Computed values

When Bi4O9B2 (space group No. 14) is calculated with r2SCAN meta-GGA, the net magnetic moment μ is 0.00 Bohr magnetons per atom. We ran r2SCAN+rVV10 on Sn4(CO3)Cl6·H2O (space group No. 11) and found that its net magnetic moment μ is 0.00 Bohr magnetons per atom. When orthorhombic copper zinc silicon selenide is calculated with HSEsol, the net magnetic moment μ is 0.00 Bohr magnetons per atom. When NbTeSe (space group No. 160) is calculated with r2SCAN+rVV10 (remark: the magnetic order is undecided), the net magnetic moment μ is 0.28 Bohr magnetons per atom. We ran r2SCAN meta-GGA on Ga15Ir24TiLa8 (space group No. 35) and found that its net magnetic moment μ is 0.00 Bohr magnetons per atom. We ran r2SCANh on GaBaN (space group No. 12) and found that its net magnetic moment μ is 0.00 Bohr magnetons per atom. We ran r2SCAN meta-GGA on Zr2Hf3Si4 (space group No. 92) and found that its net magnetic moment μ is 0.00 Bohr magnetons per atom. When Co3Fe4P6O24 (space group No. 2) is calculated with r2SCAN+U, the net magnetic moment μ is 0.00 Bohr magnetons per atom. When CoTi3N (space group No. 63) is calculated with r2SCAN meta-GGA (remark: the magnetic order is undecided), the net magnetic moment μ is 0.00 Bohr magnetons per atom. We ran r2SCAN meta-GGA on V47MgN24 (space group No. 8) and found that its net magnetic moment μ is 0.00 Bohr magnetons per atom. When Nb2CBi2 (space group R-3m) is calculated with r2SCAN meta-GGA, the net magnetic moment μ is 0.00 Bohr magnetons per atom. When PdLa5Se4 (space group No. 139) is calculated with r2SCAN meta-GGA, the net magnetic moment μ is 0.00 Bohr magnetons per atom.